Calculated properties

Cd2 Se3 Te2 Zn3 in R3m (+1% biaxial strain in the (11-20) plane, other dimensions held) was studied in Stillinger-Weber (force field), where its softest optical mode frequency at q = 0 (negative if unstable) equals 34.76 cm⁻¹.
Within DFT (r2SCAN), CsGaH4 in F-43m is found to have a softest optical mode frequency at q = 0 (negative if unstable) of 73.14 cm⁻¹, an average high-frequency dielectric constant of 2.489, a static refractive index n(0) averaged over directions of 1.578 and an optical birefringence (extraordinary minus ordinary) of 0.000.
Within DFT (r2SCAN), Al2 N4 Sc1 Y1 in C2/m (+2.4% biaxial strain in the (010) plane) is found to have a softest optical mode frequency at q = 0 (negative if unstable) of 159.9 cm⁻¹, an average high-frequency dielectric constant of 7.190 and a static refractive index n(0) averaged over directions of 2.681.
Cd4 S1 Se1 Te2 in P$\bar{4}$2m was studied in DFT (r2SCAN), where its softest optical mode frequency at q = 0 (negative if unstable) equals 39.41 cm⁻¹.
Within PET-OMat-S (machine-learned potential), Al3 Ga2 In1 P6 in P3m1 is found to have a softest optical mode frequency at q = 0 (negative if unstable) of 44.52 cm⁻¹, an orientation-averaged phonon thermal conductivity at 300 K of 28.77 W m-1 K-1, a κ$_{ph}$(300 K) perpendicular to the c axis of 33.86 W m-1 K-1, a c-axis κ$_{lat}$ at 300 K of 18.59 W m-1 K-1 and an isotopically pure lattice thermal conductivity κ$_{pure}$ at 300 K, averaged over x, y and z of 29.13 W m-1 K-1.
Within DFT (r2SCAN), As1 Br3 Ca3 in Pm$\bar{3}$m is found to have a softest optical mode frequency at q = 0 (negative if unstable) of 45.38 cm⁻¹, an orientation-averaged phonon thermal conductivity at 300 K of 2.840 W m-1 K-1 and an isotopically pure lattice thermal conductivity κ$_{pure}$ at 300 K, averaged over x, y and z of 2.869 W m-1 K-1.
Ga1 Si1 Sr1 Zn2 in I4mm (+1.6% uniaxial strain along [100]) was studied in DFT (r2SCAN), where its softest optical mode frequency at q = 0 (negative if unstable) equals 76.89 cm⁻¹.
Al4 Cu1 Ir1 in I422 was studied in DFT (PBEsol), where its softest optical mode frequency at q = 0 (negative if unstable) equals 130.2 cm⁻¹, its ρ$_{ph}$(300 K) in the ab plane equals 15.32 μΩ·cm, its ρ$_{c}$ (phonon-limited, 300 K) equals 25.26 μΩ·cm, its electron-phonon coupling constant λ equals 0.510 and its mean free path of electrons at 300 K equals 6.958 nm.
Within hybrid DFT (HSE06), As2 Ba1 Ti1 in P6$_{3}$/mmc (on the lattice of BaHfAs2) is found to have a softest optical mode frequency at q = 0 (negative if unstable) of 56.87 cm⁻¹.
Within DFT-LDA, antiferrodistortive SrTiO$_{3}$ is found to have a softest optical mode frequency at q = 0 (negative if unstable) of 40.00 cm⁻¹.
Within hybrid DFT (HSE06), ZrAgGa2 in P4/mmm (-1.5% biaxial strain in the (001) plane) is found to have a softest optical mode frequency at q = 0 (negative if unstable) of 91.23 cm⁻¹.
Within DFT (r2SCAN), Bi1 Ga2 Sb5 Sn2 Zn2 in C2 is found to have a softest optical mode frequency at q = 0 (negative if unstable) of 38.47 cm⁻¹.